Zr2Zn3Al3 (space group Pmmm, orthorhombic) was studied in r²SCAN, where its reflectance (450 nm) equals 50 %, its reflectance (550 nm) equals 50 %, its reflectance (633 nm) equals 47 % and its reflectance (650 nm) equals 46 %.
La3RuPd2 (space group Cmmm, orthorhombic) was studied in r²SCAN, where its absorption of a small sphere in water (400 to 700 nm) equals 16 μm²/μm³ and its absorption of a small sphere in water (700 to 1350 nm) equals 5.1 μm²/μm³.